gaseous Se(vinyl)⁺, singlet, rearranged, cation of: vinylselenium; B2GP-PLYP-D3(BJ)//ωB97X-D3(BJ) (remark: a ground state's spin is unsure); electronic energy of the triplet relative to the singlet: 0.18 eV
low-density a-InGaZnO4 (ρ = 5.24 g/cm³), Zn atom (bonded to 5 O; 2.88 Å from the defect) at interstitial H (charge +1; as a hydroxyl; nearest metals Ga at 2.4 Å, Zn at 2.7 Å, Zn at 2.9 Å, Zn at 2.9 Å and Ga at 3.1 Å); HSE06 on r2SCAN geometries (remark: such values missed their lab check; a learned potential made the glass); quadrupole coupling C_Q of ⁶⁷Zn: 26.9 MHz
one ruthenium atom incorporated in delta-phase Ni2Si at the nickel lattice site 0.7 Å below the (100) surface terminated by nickel, lattice constants ordered b < a < c; BEEF-vdW on rescaled rev-vdW-DF2 geometries (remark: the same calculation in rev-vdW-DF2 missed its lab check on pure metals); segregation energy (from the like site 3.8 Å deep, negative if this site is favored): 0.34 eV
Al3Ti in #139, Strukturbericht D0_22; PBEsol on rescaled r2SCAN geometries (remark: not checked against measurements); bulk ballistic conductance per area at 300 K (along [1-10]): 0.490 ×10¹⁵ S/m²
amorphous In-Ga-Zn oxide (In:Ga:Zn = 1:4:1), hydroxyl's O at interstitial H (charge -1; with two electrons trapped on metals); r2SCAN ΔSCF (remark: a learned potential made the glass; without the cell's charged background, about 0.2 eV higher per unit of positive charge; some sites may ionize in a larger cell; some sites include a lasting rearrangement of the glass; most sites are probably less stable than at charge +1); core-level O 1s binding-energy shift (relative to its element's mean in the defect-free film, mean over 8 sites): 0.97 eV; core-level O 1s binding-energy shift (relative to its element's mean in the defect-free film, lowest of 8 sites): -0.06 eV; core-level O 1s binding-energy shift (relative to its element's mean in the defect-free film, highest of 8 sites): 1.38 eV
interstitial S at the asymmetric 70° grain boundary (10 -6 -4 1)/(8 -6 -2 -9) in hcp Ru, site ranked 2 of 76 from the most stable by a learned potential, 0.99 solute atoms per nm²; LAK + Landauer transport (remark: the same calculation in r2SCAN missed its lab check on pure metals' clean boundaries; the solute changed the boundary's structure); specific resistance added to the clean boundary's: 0.034 fΩ m²; specific resistance: 0.799 fΩ m²; mean electron reflection probability (incident from the (10 -6 -4 1) grain): 53.0 %; mean electron reflection probability (incident from the (8 -6 -2 -9) grain): 58.6 %; Landauer conductance per area: 0.6981 ×10¹⁵ S/m²
gas-phase reaction [Hf(NH2)4]2 → 2 Hf(NH2)4; r2SCAN-D4//PBE0-D3(BJ) (remark: not checked against measurements); dissociation enthalpy at 298 K: 149.0 kJ/mol
gaseous PCl4⁻, singlet, anion of: phosphorus tetrachloride; ωB97X-D3(BJ); shortest P-Cl distance (center to ligand): 2.071 Å; longest P-Cl distance (center to ligand): 2.356 Å; smallest Cl-P-Cl angle: 91 degrees; largest Cl-P-Cl angle: 178 degrees
solid Ru(C12H12) (C12H12 has SMILES c1c[cH-]c(CCc2ccc[cH-]2)c1), molecular crystal, space group Pbca, 8 formula units per primitive cell, hypothetical packing copied from the Fe analogue; PBE0-D4//rev-vdW-DF2 (remark: the same calculation in rev-vdW-DF2 missed its lab check on differences between like compounds); static sublimation energy (no vibrations): 83.1 kJ/mol; sublimation enthalpy at 298 K (estimated as the static energy minus 2RT): 78.1 kJ/mol; D4 dispersion part of the static sublimation energy: 87.1 kJ/mol
gaseous Ru(MeCp)2, name: bis(methylcyclopentadienyl)ruthenium; r2SCAN-D4//ωB97X-D3(BJ) (remark: not checked against measurements); adiabatic ionization energy: 6.85 eV
zinc-blende InP, F_P, defect charge +2, F relaxes away from the ideal site; GGA-PBEsol (remark: rough, as an atom is too loosely held to be harmonic); stretching force constant between F and In (the 2 nearest In among the neighbors of F and of its starting site): 2.6 eV/Å²; stretching force constant between F and In (the 3rd to 4th nearest In among the neighbors of F and of its starting site): -0.5 eV/Å²
IrH(CO)4 + HCl → IrCl(CO)4 + H2 (gas-phase protonolysis); ωB97X-D3(BJ); reaction entropy at 298 K and 1 bar: -22.7 J/(mol K); zero-point contribution to the reaction enthalpy: -10.0 kJ/mol
indium gallium oxide (amorphous, 3 In per 1 Ga), O atom (of a hydroxyl; neighbours Ga at 1.91 Å (which has 4 O), In at 2.22 Å (6 O), In at 2.27 Å (6 O); H at 0.994 Å; 0.99 Å from the defect) at interstitial H (charge +1; as a hydroxyl; nearest metals Ga at 2.3 Å, In at 2.6 Å, In at 2.8 Å, In at 3.0 Å and In at 3.0 Å); HSE06 ΔSCF on r2SCAN geometries (remark: a learned potential made the glass; without the cell's charged background, about 0.2 eV higher per unit of positive charge); core-level O 1s binding-energy shift (relative to its element's mean in the defect-free film): 1.38 eV
wurtzite GaN alloyed with Sc at 41.7% of the cation sites, (0001) film, εxx = εyy = +3%, single SQS cell (Ga28Sc20N48), lowest unconstrained switching pathway found, 48 f.u. switched; DFT-LDA (remark: not checked against measurements); switching barrier: 46.2 meV per formula unit
gaseous Hf(SiHCl2)Cl3; ωB97X-D3(BJ); dipole moment: 1.98 D
TiSi2 in #70, off-center substitutional S at the Ti site, a < b < c; r²SCAN (remark: not checked against measurements); formation energy relative to that of S's most stable site (extreme Ti-rich limit, where a native defect costs no energy): 5.65 eV; formation energy relative to that of S's most stable site (extreme Si-rich limit, where a native defect costs no energy): 0.16 eV; formation energy relative to that of S's most stable site (chemical potentials midway between their two extremes): 2.91 eV
the reaction SiH3SiH2SiH2* → SiH3SiH2* + SiH2* on Si-terminated ZrSi2(021) (axes c < a < b); harmonic transition-state theory on RPBE//rev-vdW-DF2; log10 of the forward rate constant in s⁻¹ (200 °C): 6.8; log10 of the forward rate constant in s⁻¹ (300 °C): 7.8; log10 of the forward rate constant in s⁻¹ (400 °C): 8.6; log10 of the backward rate constant in s⁻¹ (300 °C, per site at unit coverages): 4.3
monoclinic HfO2, H_i-Al_Hf, charge -2, atom: O with 1 Al at 1.94 Å and 2 Hf at 2.01 to 2.06 Å, 1.9 Å from the defect; r²SCAN; Bader charge of O (ground state): -1.38 e; change in the Bader charge of O (from the perfect crystal): -0.09 e
initially bare CoSi2(111), ending in a Si-Co-Si trilayer, after adsorbing 24.6 F per nm², 1.10 nm² cell; r2SCAN+rVV10 (remark: a rebuilt layer, which a real surface needn't reach); work function: 7.05 eV; change in work function from the unmodified surface: 1.72 eV
reaction WH5(g) + e⁻ → WH4⁻(g) + H(g); PBE0-D3(BJ)//ωB97X-D3(BJ) (remark: not checked against measurements); thermochemical threshold energy at 0 K: 1.32 eV
pristine Cu(111), C atom (in C2H6N; bonded to 3 H and N; one of 2 alike) of the adsorbed product of the step SiMe3(NMe2) → SiMe3* + NMe2*, surface concentration Γ = 1.14 nm⁻²; r2SCAN+rVV10 (remark: the product may have lower forms); bond length C-H: 1.10 Å; bond length C-N: 1.46 Å; height above the adsorbate-free surface's top heavy atom: 2.6 Å
W at the Σ11 (113)[1-10] symmetric tilt grain boundary in fcc Ir, substituting for Ir, 8.16 solute atoms per nm²; r2SCAN + Landauer transport (remark: this method missed its lab check on pure metals' clean boundaries; may not be converged); specific resistance added to the clean boundary's: 0.559 fΩ m²; specific resistance: 0.844 fΩ m²; mean electron reflection probability: 63.2 %; Landauer conductance per area: 0.7490 ×10¹⁵ S/m²
self-trapped-hole peroxide state (q = +2) in a-In-Ga-Zn-O with In:Ga:Zn = 2:1:1, arithmetic mean over sites at the VB maximum; HSE06 (relaxed in HSE06) (remark: a learned potential made the glass; not checked against measurements, and a related check on crystals missed); effective correlation energy U: -0.66 eV
a-Al2O3 (7.2 OH/nm²), surface O atom (bonded to H and 2 Al; donating an H bond to O; 2.5 Å below the adsorbate-free surface's top heavy atom) beside intact adsorbed InCl3, surface concentration Γ = 0.90 nm⁻²; r2SCAN on r2SCAN+rVV10 geometries (remark: one small patch, and a learned potential made the glass; the surface is metastable, as it has a lower form; a bond of the surface opens); Bader charge of O (ground state): -1.55 e; Bader charge of O (with the core hole, counting its charge): -0.91 e